| formula | space group | case | theory | remark | result |
|---|---|---|---|---|---|
| Pb5Sn2S5Se2 | Cm | Ga substituting for Pb (GaPb) (site 1 of 5), 1 of 15 replaced | r²SCAN | doubtful: the k-mesh, or the interpolation on it, may be too coarse | ⟨d_NN⟩ (dopant site, 6-fold coordination) 2.858 angstrom |
| lithium niobite (LiNbO2) | - | Mn substituting for Li (MnLi), dopant: Mn, 25% | r²SCAN | - | ⟨d_NN⟩ (dopant site, 6-fold coordination) 2.594 angstrom; per-atom volume change ΔV/V_0 6.757 % |
| SrSn2Se3 | C2/m | Al substituting for Sn (AlSn), 1 of 10 replaced | r²SCAN | - | ⟨d_NN⟩ (dopant site, 6-fold coordination) 2.874 angstrom; per-atom volume change ΔV/V_0 1.234 % |
| Ba2RuIrGa6 | Fm-3m | Au substituting for Ru (AuRu), 1 of 4 replaced | r²SCAN | - | ⟨d_NN⟩ (dopant site, 6-fold coordination) 2.572 angstrom; per-atom volume change ΔV/V_0 -0.305 % |
| cubic MgO2 | - | Si substituting for Mg (SiMg), 1 of 8 replaced | r²SCAN | - | ⟨d_NN⟩ (dopant site, 6-fold coordination) 1.817 angstrom; per-atom volume change ΔV/V_0 -1.036 % |
| HfZr2TiN4 | P3m1 | Ru substituting for Zr (site 2 of 2), 1 in 8 | r²SCAN | doubtful: a label or description may not fit the structure that was computed | ⟨d_NN⟩ (dopant site, 6-fold coordination) 2.334 angstrom |
| Hf2Zr2Ti3N7 | R3m | Pb substituting for Ti (PbTi) (site 3 of 3), dopant: Pb, 16.7% | r²SCAN | doubtful: the cells may differ in a second way, such as a distortion that only some of them made, so their differences needn't come from the stated change | ⟨d_NN⟩ (dopant site, 6-fold coordination) 2.963 angstrom |
| 4H(a)-TaSe2 | - | vanadium substituting for Ta (site 1 of 3), 1 of 12 replaced | r2SCAN+D3(BJ) | - | ⟨d_NN⟩ (dopant site, 6-fold coordination) 2.559 angstrom |
| monoclinic WO3 | P2_1/c | Sr substituting for W (SrW) (site 2 of 2), 1 of 8 replaced | r²SCAN | - | ⟨d_NN⟩ (dopant site, 6-fold coordination) 2.450 angstrom; per-atom volume change ΔV/V_0 2.929 % |
| MoN | P31c | Hf substituting for Mo (HfMo) (site 1 of 2), 1 of 24 replaced | r²SCAN | doubtful: a reported test of magnetic order or of stability may not show what is said of it | ⟨d_NN⟩ (dopant site, 6-fold coordination) 2.191 angstrom |
| Ba2WO5 | Pnma | Ca substituting for W (CaW), 1 of 4 replaced | r²SCAN | doubtful: the cells may differ in a second way, such as a distortion that only some of them made, so their differences needn't come from the stated change | ⟨d_NN⟩ (dopant site, 6-fold coordination) 2.302 angstrom |
| HfZr2Ta3N6 | P3m1 | Ru substituting for Ta (RuTa) (site 1 of 3), 1 of 12 replaced | r²SCAN | doubtful: the result may have an error that comes from the set-up or the analysis | ⟨d_NN⟩ (dopant site, 6-fold coordination) 2.299 angstrom |
| 3R-CuInO2 | - | Nb substituting for In (NbIn), dopant: Nb, 25% | r²SCAN | doubtful: two programs disagree under PBEsol | ⟨d_NN⟩ (dopant site, 6-fold coordination) 2.123 angstrom; per-atom volume change ΔV/V_0 0.578 % |
| PbHfO3 | R3c | Al substituting for Pb (AlPb), 1 of 6 replaced | r²SCAN | - | ⟨d_NN⟩ (dopant site, 6-fold coordination) 2.007 angstrom; per-atom volume change ΔV/V_0 -4.846 % |
| akimotoite (MgSiO3) | R-3 | Se substituting for Mg (SeMg), 1 of 14 replaced | r²SCAN | doubtful: a label or description may not fit the structure that was computed | ⟨d_NN⟩ (dopant site, 6-fold coordination) 2.405 angstrom |
| NiAs-type AlP | P6_3/mmc | O substituting for P (OP), 1 of 24 replaced | r²SCAN | doubtful: the result may have an error that comes from the set-up or the analysis | ⟨d_NN⟩ (dopant site, 6-fold coordination) 2.484 angstrom |
| Sc3GeS2 | P-3m1 | Ta substituting for Sc (TaSc) (next to 6 S), dopant: Ta, 8.33% | r²SCAN | doubtful: the cells may differ in a second way, such as a distortion that only some of them made, so their differences needn't come from the stated change | ⟨d_NN⟩ (dopant site, 6-fold coordination) 2.605 angstrom |
| Ca3V2O8 | C2/m | Ir substituting for Ca (Ir(Ca)) (site 1 of 2), 1 of 12 replaced | HSE | doubtful: the cell's symmetry or starting geometry may have kept it from a lower structure | ⟨d_NN⟩ (dopant site, 6-fold coordination) 2.293 angstrom |
| Hf5Zr2N7 | I4/mmm | Pb substituting for Hf (site 1 of 3), 20% Pb | r²SCAN | - | ⟨d_NN⟩ (dopant site, 6-fold coordination) 2.705 angstrom; per-atom volume change ΔV/V_0 14.46 % |